Simulation summary

Within r2SCAN+rVV10, the reaction O-SbCl2* + Sb(SiMe3)3 → O-SbCl(Sb(SiMe3)2)* + SiMe3Cl (ligand swap with a co-reactant; following O-H* + SbCl3 → O-SbCl2* + HCl; the grafted Sb is bonded to one O of the surface) on α-cristobalite SiO2(101) with 4.9 single silanols per nm² (1.63 nm² cell) is found to have a d(Sb-Sb) of the new bond, product of 2.84 Å.